DFT results

compound & space group & case & theory & remark & result \\
\hline
paratellurite (tellurium(IV) oxide) & - & vanadium-on-tellurium substitution & r2SCAN & this charge state isn't settled & Bader charge on V for defect charge state q = -1 1.91 e \\
lead zirconate titanate 50/50 (Pb$_2$ZrTiO$_6$) & R3m & vanadium-on-titanium substitution & r2SCAN & - & Bader charge on V for defect charge state q = +1 2.37 e; Bader charge on V for defect charge state q = 0 2.19 e; Bader charge on V for defect charge state q = -1 1.96 e; Bader charge on V for defect charge state q = -2 1.72 e \\